compound  symmetry  system  functional  remark  result  measured
HgCu$_2$SiS$_2$TeSe  P1  (001) plane strained biaxially by -1.5%  HSE06 hybrid DFT  -  computed E$_g$^dir 1.315 eV; energy relative to the unstrained structure 2.308 meV/atom; average in-plane stress (tensile positive) -1.088 GPa  -
C$_5$H$_{12}$N$_2$S  P2$_1$/c  external pressure of 1 GPa  HSE06+D3(BJ)  -  computed E$_g$^dir 5.180 eV; harmonic mean of the directional hole effective masses 3.201 m₀  -
Al$_2$B$_4$As$_3$PSb$_2$  Cm  -3% uniaxial strain parallel to [010]  r²SCANh+SOC  -  computed E$_g$^dir 0.952 eV  -
C$_8$H$_9$NTe  P-1  -  GW (G0W0@r²SCAN)  -  computed E$_g$^dir 3.699 eV  -
SnLiCl$_3$  P1  -  HSE06 hybrid DFT  -  computed E$_g$^dir 4.345 eV  -
CaSnCl4  C2/m  +3.6% biaxial strain in the (100) plane, other dimensions held  RS-DDH  -  computed E$_g$^dir 4.921 eV  -
AlB$_4$N$_5$  I-4m2  -1.5% (100) biaxial strain, out-of-plane dimension fixed  HSE06 hybrid DFT  -  computed E$_g$^dir 4.939 eV; energy relative to the unstrained structure 9.376 meV/atom; average in-plane stress (tensile positive) -15.27 GPa  -
CsPCl6  F-43m  -  SCAN  -  computed E$_g$^dir 2.087 eV  -
ScSiNO$_2$  Imma  at the lattice parameters of LuSiNO$_2$  HSE06 hybrid DFT  -  computed E$_g$^dir 2.734 eV  -
C$_{14}$H$_8$Se$_2$  P2$_1$/c  +2% (100) biaxial strain, out-of-plane dimension fixed  r²SCAN+D3(BJ)  -  computed E$_g$^dir 2.582 eV  -
Zr$_3$Ca$_4$O$_{10}$  I4/mmm  -  RS-DDH  -  computed E$_g$^dir 5.891 eV; median photon energy hν for optical transitions 10.47 eV  -
GaBr$_2$I  C2/m  -  r²SCAN+D3(BJ)  -  computed E$_g$^dir 3.191 eV  -
NaCs$_2$P  P6$_3$/mmc  at the lattice parameters of Rb$_2$NaP  HSE06 hybrid DFT  -  computed E$_g$^dir 1.425 eV  -
Ba3ZrTi2O9  Amm2  at 6 GPa  evGW0@r²SCAN  -  computed E$_g$^dir 4.110 eV  -
C$_{13}$H$_6$F$_3$I$_2$N  P2$_1$2$_1$2$_1$  external pressure of 4 GPa  rVV10  doubtful: the cell isn't fully relaxed  computed E$_g$^dir 1.623 eV  -
TeS$_3$O$_8$  C2  -  HSE06 hybrid DFT  -  computed E$_g$^dir 3.749 eV; harmonic mean of the directional hole effective masses 3.688 m₀  -
C$_{22}$H$_{32}$O$_4$  P-1  -  DD-PBE0  -  computed E$_g$^dir 5.898 eV  -
Ruddlesden–Popper Hf$_2$Ba$_3$S$_7$  I4/mmm  -  HSE06 hybrid DFT  -  computed E$_g$^dir 1.807 eV  -
SnHf$_4$S$_9$Se  P3m1  external pressure of 8 GPa  HSE06+D3  -  computed E$_g$^dir 2.120 eV; harmonic mean of the directional hole effective masses 0.350 m₀  -
AgAlBa$_2$O$_4$  P4/mmm  -  HSEsol  -  computed E$_g$^dir 3.250 eV  -
Pb2Hg2SSe3  R3m  -  DFT (PBEsol)  doubtful: the gap is so narrow that the bands may be crossed or inverted  computed E$_g$^dir 0.376 eV  -
ScCa$_2$O$_3$F  P4/nmm  -  DFT (PBEsol)  -  computed E$_g$^dir 3.832 eV  -
Pb2CdZnSe4  Pm  -  B1WC  -  computed E$_g$^dir 2.460 eV  -
TaScPb$_2$O$_6$  Pmm2  at the lattice parameters of Pb$_2$FeTaO$_6$  HSEsol  -  computed E$_g$^dir 3.663 eV  -
SbInO$_3$  Pnma  -  DSH  -  computed E$_g$^dir 3.536 eV  -
As$_7$PS$_{12}$  Pm  at the lattice parameters of Sb$_7$PS$_{12}$  B3LYP  -  computed E$_g$^dir 1.864 eV  -
LuGa2Al4P7  Imm2  -  HSE06 hybrid DFT  -  computed E$_g$^dir 1.984 eV  -
GaB4P5  R3m  -1.5% biaxial strain in the (0001) plane, other dimensions held  GFN1-xTB (tight binding)  -  computed E$_g$^dir 1.056 eV  -
SnPSe  Pnna  -  HSE06 hybrid DFT  -  computed E$_g$^dir 2.129 eV  -
Zn2TiO4  P4122  -  DFT (PBEsol)  -  computed E$_g$^dir 2.309 eV  Zn2TiO4 (cubic inverse spinel, Fd-3m): optical gap = 3.44 eV (direct Tauc plot, phase assigned within multiphase powder, diffuse reflectance Tauc plot)
Au$_2$SnBr$_8$  P-1  -  B3LYP  -  computed E$_g$^dir 1.210 eV  -
CaMg5Se6  C2/m  -  HSE06 hybrid DFT  -  computed E$_g$^dir 3.407 eV; harmonic mean of the directional hole effective masses 0.379 m₀  -